At the r2SCAN level, Be(OH)2 [P212121] shows a one-dimensional rms displacement of Be atoms at 298 K of 0.084 Å, a one-dimensional rms displacement of O atoms at 298 K of 0.090 Å and a one-dimensional rms displacement of H atoms at 298 K of 0.145 Å. According to r2SCAN+rVV10, Ba2GeSe4 [Ama2, No. 40] has a one-dimensional rms displacement of Ba atoms at 298 K of 0.148 Å, a one-dimensional rms displacement of Ge atoms at 298 K of 0.117 Å and a one-dimensional rms displacement of Se atoms at 298 K of 0.132 Å. According to r2SCAN, LiPF6 [R-3, No. 148] has a one-dimensional rms displacement of Li atoms at 298 K of 0.140 Å, a one-dimensional rms displacement of P atoms at 298 K of 0.097 Å and a one-dimensional rms displacement of F atoms at 298 K of 0.129 Å. At the r2SCAN level, Gd3Al5O12 garnet shows a one-dimensional rms displacement of Gd atoms at 298 K of 0.059 Å, a one-dimensional rms displacement of Al atoms at 298 K of 0.058 Å and a one-dimensional rms displacement of O atoms at 298 K of 0.067 Å. At the r2SCAN level, (H3O)2KAlF6 [Pa-3, No. 205] shows a one-dimensional rms displacement of K atoms at 298 K of 0.131 Å, a one-dimensional rms displacement of Al atoms at 298 K of 0.102 Å, a one-dimensional rms displacement of O atoms at 298 K of 0.140 Å, a one-dimensional rms displacement of H atoms at 298 K of 0.169 Å and a one-dimensional rms displacement of F atoms at 298 K of 0.138 Å. According to r2SCAN, PrY3S6 (praseodymium yttrium sulfide) [P21/m, No. 11] has a one-dimensional rms displacement of Pr atoms at 298 K of 0.082 Å, a one-dimensional rms displacement of Y atoms at 298 K of 0.086 Å and a one-dimensional rms displacement of S atoms at 298 K of 0.088 Å. According to r2SCAN, Lu3RuO7 (lutetium ruthenium oxide) [Amm2, No. 38] has a one-dimensional rms displacement of Lu atoms at 298 K of 0.069 Å, a one-dimensional rms displacement of Ru atoms at 298 K of 0.056 Å and a one-dimensional rms displacement of O atoms at 298 K of 0.087 Å. At the r2SCAN level, Ba3ZnRu2O9 (barium zinc ruthenium oxide) [P-3m1, No. 164] shows a one-dimensional rms displacement of Ba atoms at 298 K of 0.073 Å, a one-dimensional rms displacement of Zn atoms at 298 K of 0.078 Å, a one-dimensional rms displacement of Ru atoms at 298 K of 0.053 Å and a one-dimensional rms displacement of O atoms at 298 K of 0.082 Å. According to r2SCAN+rVV10, Al2Te5 (aluminum telluride) [I4/m, No. 87] has a one-dimensional rms displacement of Al atoms at 298 K of 0.114 Å and a one-dimensional rms displacement of Te atoms at 298 K of 0.113 Å. At the r2SCAN level, Ba3Pt2O9 (barium platinum oxide) [R-3c, No. 167] shows a one-dimensional rms displacement of Ba atoms at 298 K of 0.094 Å, a one-dimensional rms displacement of Pt atoms at 298 K of 0.072 Å and a one-dimensional rms displacement of O atoms at 298 K of 0.101 Å. According to r2SCAN+U, La3MoO6 (lanthanum molybdenum oxide) [R-3, No. 148] has a one-dimensional rms displacement of La atoms at 298 K of 0.074 Å, a one-dimensional rms displacement of Mo atoms at 298 K of 0.066 Å and a one-dimensional rms displacement of O atoms at 298 K of 0.090 Å. According to r2SCAN, HfMnSi [Pnma] has a one-dimensional rms displacement of Hf atoms at 298 K of 0.058 Å, a one-dimensional rms displacement of Mn atoms at 298 K of 0.064 Å and a one-dimensional rms displacement of Si atoms at 298 K of 0.065 Å. According to r2SCAN+U, PdCrO2 [R-3m] has a one-dimensional rms displacement of Pd atoms at 298 K of 0.070 Å, a one-dimensional rms displacement of Cr atoms at 298 K of 0.057 Å and a one-dimensional rms displacement of O atoms at 298 K of 0.066 Å. At the r2SCAN+U level, CoSb2O6 [P-31m, No. 162] shows a one-dimensional rms displacement of Co atoms at 298 K of 0.076 Å, a one-dimensional rms displacement of Sb atoms at 298 K of 0.059 Å and a one-dimensional rms displacement of O atoms at 298 K of 0.074 Å. According to r2SCAN, Sc5SeS4 [R-3m] has a one-dimensional rms displacement of Sc atoms at 298 K of 0.092 Å, a one-dimensional rms displacement of Se atoms at 298 K of 0.077 Å and a one-dimensional rms displacement of S atoms at 298 K of 0.076 Å. At the r2SCAN level, Gd3CCl3 [I4132] shows a one-dimensional rms displacement of Gd atoms at 298 K of 0.081 Å, a one-dimensional rms displacement of C atoms at 298 K of 0.093 Å and a one-dimensional rms displacement of Cl atoms at 298 K of 0.102 Å. At the r2SCAN level, Mg2B25 [P-4n2] shows a one-dimensional rms displacement of Mg atoms at 298 K of 0.084 Å and a one-dimensional rms displacement of B atoms at 298 K of 0.058 Å. At the r2SCAN level, BaCa2RhO5 (barium calcium rhodium oxide) [Immm, No. 71] shows a one-dimensional rms displacement of Ba atoms at 298 K of 0.084 Å, a one-dimensional rms displacement of Ca atoms at 298 K of 0.074 Å, a one-dimensional rms displacement of Rh atoms at 298 K of 0.053 Å and a one-dimensional rms displacement of O atoms at 298 K of 0.090 Å. At the r2SCAN+rVV10 level, CsNaSe (cesium sodium selenide) [P4/nmm, No. 129] shows a one-dimensional rms displacement of Cs atoms at 298 K of 0.157 Å, a one-dimensional rms displacement of Na atoms at 298 K of 0.144 Å and a one-dimensional rms displacement of Se atoms at 298 K of 0.131 Å. At the r2SCAN+rVV10 level, B2H6 [P21/c, No. 14] shows a one-dimensional rms displacement of B atoms at 298 K of 0.229 Å and a one-dimensional rms displacement of H atoms at 298 K of 0.302 Å. According to r2SCAN, DyPtBi [F-43m] has a one-dimensional rms displacement of Dy atoms at 298 K of 0.074 Å, a one-dimensional rms displacement of Pt atoms at 298 K of 0.082 Å and a one-dimensional rms displacement of Bi atoms at 298 K of 0.074 Å. According to r2SCAN, Cs2K2TeO5 [P42/mnm] has a one-dimensional rms displacement of Cs atoms at 298 K of 0.143 Å, a one-dimensional rms displacement of K atoms at 298 K of 0.122 Å, a one-dimensional rms displacement of Te atoms at 298 K of 0.090 Å and a one-dimensional rms displacement of O atoms at 298 K of 0.128 Å. According to r2SCAN, Ba2CuSi2O7 [P-421m, No. 113] has a one-dimensional rms displacement of Ba atoms at 298 K of 0.091 Å, a one-dimensional rms displacement of Cu atoms at 298 K of 0.088 Å, a one-dimensional rms displacement of Si atoms at 298 K of 0.073 Å and a one-dimensional rms displacement of O atoms at 298 K of 0.101 Å. According to r2SCAN, pyrite-type MgO2 has a one-dimensional rms displacement of Mg atoms at 298 K of 0.068 Å and a one-dimensional rms displacement of O atoms at 298 K of 0.070 Å.